Sr5Ga2As (space group I4/mcm, #140) | r2SCAN meta-GGA | shear modulus 16.8 GPa | Young's modulus 42.3 GPa | Poisson ratio 0.26 | density 4.09 g/cm³ | hydrostatic bulk modulus 29.3 GPa | universal anisotropy index 0.74